α-Al2O3 (R-3c), interstitial Mo, net spin 2 μB at charge +2 and 1 μB at charge +1 by HSE06 + one-dimensional multiphonon theory (remark: from an extrapolated curve; other routes probably dominate; such values missed their lab check badly, and real capture can be far faster) -> direct MPE electron capture cross section at 300 K (initial charge +2) 3.6e-20 cm², direct MPE electron capture cross section at 150 K (initial charge +2) 4.8e-20 cm², direct MPE electron capture cross section at 450 K (initial charge +2) 5.8e-20 cm², electron capture coefficient C_n at 300 K by direct multiphonon capture, initial charge state +2 6.8e-13 cm³/s, thermal activation energy of σ_n near 300 K, electron capture at q = +2 0.01 eV
α-gallium nitride, silicon substituting for gallium neighboring a missing gallium atom, total magnetization (μB): 1 for q = -1, 0 for q = -2 by HSE06 + one-dimensional multiphonon theory (remark: such values missed their lab check badly, and real capture can be far faster) -> direct MPE electron capture cross section at 300 K (initial charge -1) 1.8e-20 cm², direct MPE electron capture cross section at 150 K (initial charge -1) 3e-21 cm², direct MPE electron capture cross section at 450 K (initial charge -1) 5.9e-20 cm², electron capture coefficient C_n at 300 K by direct multiphonon capture, initial charge state -1 4.8e-13 cm³/s, thermal activation energy of σ_n near 300 K, electron capture at q = -1 0.07 eV